Simulation summary

According to r²SCAN+rVV10//rev-vdW-DF2, the surface reaction Al(CH2CHCH2)(CH3)2_ads → Al(CH2CHCH2)(CH3)_ads + CH3_ads on Ni2Al3(10-11), Al termination (remark: the same calculation in rev-vdW-DF2 missed its lab check) has an E_TS − E_IS, with the adsorbed reactant as initial state of 0.34 eV and a saddle-point energy with respect to the gaseous reactant of -2.04 eV.
At the rev-vdW-DF2 level, the reaction cyclo[C(CH3)(NCH3)N(CH3)Si]* → SiC(CH3)(NCH3)2* on Ni/Si-terminated NiSi(010) (axes b < a < c) (remark: this method missed its lab check; a bond is so stretched that an adsorbate may be little more than its pieces; the barrier may be far too high, as the path may not begin at the reactant's lowest pose) shows an E_TS − E_IS, with the adsorbed reactant as initial state of 0.53 eV.
At the optB88-vdW//rev-vdW-DF2 level, decomposition of adsorbed CHCCH(CH)O to adsorbed CHCHO and adsorbed CHC on the Rh(100) surface (remark: the same calculation in rev-vdW-DF2 missed its lab check) shows an E_TS − E_IS, with the adsorbed reactant as initial state of 0.61 eV.
According to optB88-vdW//rev-vdW-DF2, the reaction CHCHNH* → CHCHN* + H* on Al-terminated NiAl(100) (remark: the same calculation in rev-vdW-DF2 missed its lab check) has an E_TS − E_IS, with the adsorbed reactant as initial state of 1.35 eV.
At the rev-vdW-DF2 level, the reaction Ir(hfac)(CO)2* → Ir(hfac)(CO)* + CO* on Ir(111) precovered with 5.0 O per nm² (1.61 nm² cell, hfac: hexafluoroacetylacetonate) (remark: this method missed its lab check on clean surfaces' barriers) shows an E_TS − E_IS, with the adsorbed reactant as initial state of 0.45 eV, a saddle-point energy with respect to the gaseous reactant of -1.95 eV and a change in apparent activation energy relative to the clean surface, both measured from the gas phase of 0.58 eV.
According to r²SCAN+rVV10//rev-vdW-DF2, the SiCHCH2* → CH2CH* + Si* step on the (001) face of Al/Cu-terminated η2-CuAl, indexed with b < c < a (remark: the same calculation in rev-vdW-DF2 missed its lab check) has an E_TS − E_IS, with the adsorbed reactant as initial state of 0.58 eV.
According to r²SCAN+rVV10//rev-vdW-DF2, the surface dissociation step CHCHCHCH* + * → CHCHCCH* + H* on Hf/N-terminated HfN(100) (remark: the same calculation in rev-vdW-DF2 missed its lab check) has an E_TS − E_IS, with the adsorbed reactant as initial state of 1.31 eV.
At the RPBE//rev-vdW-DF2 level, the reaction AlCl3* → AlCl2* + Cl* on Al-terminated γ-TiAl(110) precovered with 6.6 I per nm² (1.37 nm² cell) (remark: the surface itself rearranges; the barrier may be far too high, as the path may not begin at the reactant's lowest pose; may include a further rebuilding of the surface) shows an E_TS − E_IS, with the adsorbed reactant as initial state of 1.15 eV.
According to optB88-vdW//rev-vdW-DF2, the reaction Ru(CO)4* → Ru(CO)3* + CO* on Ru(0001) (remark: the same calculation in rev-vdW-DF2 missed its lab check; a ligand is bound by another atom than usual; it probably has a faster way to split; an earlier saddle may be higher) has an E_TS − E_IS, with the adsorbed reactant as initial state of 0.10 eV.
At the r²SCAN+rVV10//rev-vdW-DF2 level, bond scission in CH3OH* yielding CH3O* + H* on Si-terminated HfSi(210) (axes chosen so that b < c < a) (remark: the same calculation in rev-vdW-DF2 missed its lab check) shows an E_TS − E_IS, with the adsorbed reactant as initial state of 0.59 eV and a saddle-point energy with respect to the gaseous reactant of -0.68 eV.
According to rev-vdW-DF2, the reaction Rh(CH2CHCH2)(CO)2* → Rh(CH2CCH2)(CO)2* + H* on Si-terminated MnP-type RhSi(011) (axes b < a < c) precovered with 12.6 H per nm² (1.58 nm² cell) (remark: this method missed its lab check on clean surfaces' barriers; the layer rearranges into a higher form than its reference, and a lower one may exist; the barrier may be too low, as DFT didn't follow the whole path) has an E_TS − E_IS, with the adsorbed reactant as initial state of 1.95 eV, a saddle-point energy with respect to the gaseous reactant of 0.26 eV and a change in apparent activation energy relative to the clean surface, both measured from the gas phase of 1.28 eV.
At the RPBE//rev-vdW-DF2 level, EtCp–SiCl2 bond scission in adsorbed cyclo[C(CH2CH3)(SiCl2)CHCHCHCH] on Co/Si-terminated CoSi2(110) (both fragments adsorbed) shows an E_TS − E_IS, with the adsorbed reactant as initial state of 0.53 eV.
At the RPBE//rev-vdW-DF2 level, the reaction cyclo[CH(O)CH2CH2CHCHCH2CH2CH]* → cod* + O* on Pt(111) (cod: 1,5-cyclooctadiene) shows an E_TS − E_IS, with the adsorbed reactant as initial state of 1.05 eV.
At the RPBE//rev-vdW-DF2 level, the reaction Ru(dmbd)(CO)2* → Ru(dmbd)(CO)* + CO* on Al/Ru-terminated RuAl(110) (dmbd: 2,3-dimethylbutadiene) shows an E_TS − E_IS, with the adsorbed reactant as initial state of 0.18 eV.
At the RPBE//rev-vdW-DF2 level, SiHBr(a) → SiBr(a) + H(a) on the Si-terminated (110) face of Mo5Si3 shows an E_TS − E_IS, with the adsorbed reactant as initial state of 0.38 eV.
According to rev-vdW-DF2, the surface step Si3H8(ads) → SiH3SiH2(ads) + SiH3(ads) on Co/Si-terminated CoSi(100) with a preadsorbed CH2CHCH2 coverage of 3.4 nm⁻² (1.17 nm² cell) (remark: this method missed its lab check on clean surfaces' barriers; the layer rearranges into a higher form than its reference, and a lower one may exist; it may split as it lands; the barrier may be far too high, as the path may not begin at the reactant's lowest pose; a lower path, on which other bonds change too, may exist) has an E_TS − E_IS, with the adsorbed reactant as initial state of 2.32 eV.